formula, symmetry, system, method, remark, result
alpha-quartz SiO2, P3221, "Zr on Si's site next to interstitial O, charge 0, C1 symmetry", RPBE at r²SCAN's lattice, -, O–O bond length at the defect 1.558 Å
Ca/Hf co-substituted wurtzite GaN with cation-site fractions of 12.5% Ca and 12.5% Hf, -, "single-domain, fully relaxed Ga36Ca6Hf6N48 supercell, one special quasi-random structure", HSE06 hybrid DFT, not checked against measurements, "e33 1.31 C m⁻²; e31 -0.45 C m⁻²; e15 -0.25 C m⁻²; e31,f piezoelectric coefficient of a substrate-clamped film -1.02 C m⁻²"
"substrate-free HfO2 film 5 cation layers thick, cut parallel to the (-111) plane of the monoclinic P21/c crystal", -, surface loading of 4 HF for every 44 Å² of each face, one-shot HSE06 on r²SCAN+rVV10 orbitals and geometries, not checked against measurements, "E_surf (mean of both faces, relative to the crystal and free HF at 0 K) -0.92 J/m²; ΔE vs. bulk m-phase (P21/c) and free HF at 0 K -250.7 meV per cation; reaction energy per HF taken up by the bare film (negative if exothermic) -1.395 eV"
low-density amorphous structure of InGaZnO4 at 5.53 grams per cubic centimetre, -, "Ga atom (bonded to 4 O at 1.84 to 1.87 Å), undefected host, quenched structure no. 5", r2SCAN meta-GGA, "such values missed their lab check; a learned potential made the glass; the sign means little, as η is near 1", ⁷¹Ga QCC (C_Q) 12.7 MHz; ηQ 0.94
Rh, Fm-3m, Mn on Rh's site at the intrinsic stacking fault on (111), RPBE on r²SCAN geometries, not checked against measurements, segregation energy at the site closest to the fault plane (negative = bound) -0.091 eV
surface-bound CH3CHCH2 on aluminum-terminated Al3Ti(110), -, -, rev-vdW-DF2, this method missed its lab check, adsorption energy (negative values indicate binding) -0.41 eV; ΔE_form (ref. CH4(g) and H2(g)) 2.42 eV
Ta in place of one Cu atom 3.6 Å below the Cu(100) surface, -, -, rev-vdW-DF2, -, height of the tantalum atom over the uppermost atoms of the pristine surface -3.51 Å; off-centre displacement of the tantalum atom 0.04 Å; closest tantalum–copper contact distance 2.59 Å; net charge on tantalum (Bader partitioning) 1.02 e; largest atomic displacement in the host lattice 0.16 Å
amorphous Al2O3 with 7.2 OH/nm², -, "reaction MoCl5 → MoCl4* + Cl* at a full inhibitor layer of acetic acid (bound by AcOH + OH* → C2H3O2* + H2O; 5.4 per nm²), less one molecule per cell,, slab cell with a surface area of 1.11 nm²", rev-vdW-DF2//r²SCAN+rVV10, not checked against measurements; one patch of a glass that a learned potential made; the reference layer relaxed to a lower form; the slab has a lower form, "final-state energy with products adsorbed, relative to reactants at infinite separation 1.44 eV"
"Cl-terminated Si(100)-(2×1), one Cl per surface dimer atom", -, "MoO2Cl2 adsorbed, supercell area 1.18 nm², p_gas = 10 Pa", transition-state theory on optB88-vdW//r²SCAN+rVV10, not checked against measurements, "log10 θeq of the intact molecule at 250 °C, neglecting reactions -9.3"
gaseous MoF2Cl2⁻, -, "quartet, anion of: dichlorodifluoromolybdenum", B2GP-PLYP-D3(BJ)//ωB97X-D3(BJ), "the doublet is spin-contaminated, so the true gap may differ much", Eel(doublet) − Eel(quartet) 0.54 eV
"substrate-free ZrO2 film with a thickness of 6 cation layers, cut parallel to the (001) plane of the polar Pca21 crystal", -, "biaxially strained by -3%, bare surfaces, polar axis [001], surface polarity assigned as cut", r²SCAN+rVV10, "not checked against measurements; the film left that phase as it relaxed, and what it became depends on the search", "layer-resolved ECoN, cation layer 1 from the positive (P+) polar surface 4.6; layer-resolved ECoN, cation layer 2 from the positive (P+) polar surface 5.8; layer-resolved ECoN, cation layer 3 from the positive (P+) polar surface 6.2; layer-resolved ECoN, cation layer 4 from the positive (P+) polar surface 6.2; layer-resolved ECoN, cation layer 5 from the positive (P+) polar surface 5.8; layer-resolved ECoN, cation layer 6 from the positive (P+) polar surface 4.6"
Al(CH3)3 adsorbed on Al/Ni-terminated NiAl(110) precovered with 22.4 Ni per nm², -, 0.94 nm² cell, rev-vdW-DF2, "the surface itself rearranges; the program warned about an electronic state; the layer rearranges into a higher form than its reference, and a lower one may exist; an adsorbed state may be short-lived", minimum adsorbate–surface Al–Ni distance 2.42 Å; minimum adsorbate–surface C–Ni distance 1.97 Å; minimum adsorbate–surface H–Ni distance 1.82 Å; maximum Al–C bond distance in the adsorbate 2.31 Å
Mn on the Al sublattice at the Σ5 (310)[001] symmetric tilt GB of Cu3Au-type Al3Sc, -, "on an Al site at a distance of 0.4 Å from the grain boundary plane, 1 solute atom per 1.06 nm² of boundary", r2SCAN meta-GGA, not checked against measurements, "bulk-to-segregation-site energy difference for the solute, substitutional in bulk Al3Sc as reference (negative = exothermic segregation) -0.34 eV"
an isolated pair of neutral Be and Mg atoms, -, "lowest electronic state found, head-on collision, by centre-of-mass energy", scalar-relativistic MP2, not checked against measurements, turning-point distance for a collision energy of 1 eV 2.199 Å; turning-point distance for a collision energy of 3 eV 1.784 Å; turning-point distance for a collision energy of 100 eV 0.604 Å; turning-point distance for a collision energy of 300 eV 0.4052 Å; turning-point distance for a collision energy of 1000 eV 0.2193 Å; turning-point distance for a collision energy of 3000 eV 0.117 Å
coherently strained Zn film on bare MgO(100), -, -, GGA-PBEsol, the same calculation in r2SCAN+rVV10 missed its lab check on wetting, "formation energy per atom of monolayer 1 relative to the unstrained bulk metal (negative = wetting) 0.78 eV; energy per atom to add ML 2, referenced to strain-free bulk metal 0.12 eV; energy per atom to add ML 3, referenced to strain-free bulk metal 0.09 eV; formation energy of the first monolayer per unit area, from the bulk metal and the bare substrate 1.43 J/m²; mean adatom binding energy in the first ML, gas-phase atom reference (positive = bound) 0.80 eV"
intermediate 1 in the scission of the Si-O bond of SiO2 (cluster model Si(OH)3-OSi(OH)3) by H2SO4 in an aqueous medium, -, "3 further explicit waters, etchant at 1 mol/L, its parts already together, associative path; at this point: adduct", B3LYP-D4/C-PCM, -, distance between the central Si and the leaving O 1.652 Å
monomeric trimethylaluminum on bare Mo(110), -, "coverage 0.89 per nm², reacted: split into AlC2H6 (on Mo) and CH3 (on Mo), 1 Al-C bond opened", r²SCAN+rVV10, "this method missed its lab check; counts from the monomer, though the vapour can be largely dimers; other products may be lower", reactive adsorption energy relative to the gas-phase molecule (negative = exothermic) -2.64 eV
gas-phase dissociation SnMe3(NHtBu) → SnMe3 + NHtBu, -, -, ωB97M-V//ωB97X-D3(BJ), not checked against measurements, bond dissociation energy at 0 K 3.08 eV
SO2⁺ formation from gas-phase SO2Br (e⁻ + SO2Br → SO2⁺ + Br + 2e⁻), -, -, ωB97M-V//ωB97X-D3(BJ), not checked against measurements, reaction threshold energy from thermochemistry at 0 K 12.27 eV
wurtzite gallium nitride, "P6_3mc, no. 186", "O_i, net spin moment: 1 μB for charge -1, 0 μB for charge -2, metastable defect configuration for charge -1", HSE06 hybrid DFT, one charge is never the lowest (negative U); such values missed their lab check, "ΔE_rel at q = -1, initial geometry q = -2 0.77 eV; Huang–Rhys factor on the q = -1 potential energy surface, starting from the q = -2 structure 23; effective vibrational quantum ħΩ at charge -1 along the generalized coordinate Q between charge states -1 and -2 29 meV; ΔE_rel at q = -2, initial geometry q = -1 1.06 eV; Huang–Rhys factor on the q = -2 potential energy surface, starting from the q = -1 structure 29; effective vibrational quantum ħΩ at charge -2 along the generalized coordinate Q between charge states -1 and -2 33 meV"
the gas-phase dissociation Sn(SH)3⁻ → Sn(SH)2⁻ + SH, -, -, ωB97M-V//ωB97X-D3(BJ), not checked against measurements, ΔE of dissociation at 0 K 3.23 eV
gas-phase reaction Sn(SiH3)4 → Sn(SiH3)3 + SiH3, -, -, a collision-limit estimate on PBE0-D3(BJ), not checked against measurements, common logarithm of an upper bound on the high-pressure-limit rate constant in s⁻¹ at 200 °C -9.7; common logarithm of an upper bound on the high-pressure-limit rate constant in s⁻¹ at 300 °C -4.7; common logarithm of an upper bound on the high-pressure-limit rate constant in s⁻¹ at 400 °C -1.1
wurtzite AlN doped with 16.7% La on the cation sites, -, "(0001) epitaxial film, +2% biaxial strain, alloy modeled by one Al40La8N48 SQS", r²SCAN+rVV10, -, "Q_Bader(Al), mean 2.48 e; Q_Bader(La), mean 1.82 e; Q_Bader(N), mean -2.37 e"
aqueous-phase hydrolysis of the Si-N linkage by H3O⁺ in the Si(CH3)3-NHSiH3 cluster representing SiCN, -, "microsolvated by 3 extra waters, 1 mol/L etchant, associative route", r²SCAN-D4/SMD//B3LYP-D4, this method missed its lab check; ωB97M-V's Si-N barriers are far below those from measured etch rates, maximum Gibbs energy rise from the reactants or any minimum to a later transition state at 25 °C 40.4 kJ/mol; log10 of the reaction rate per bond in 1/s from the Eyring equation at 25 °C with 1 M etchant 5.7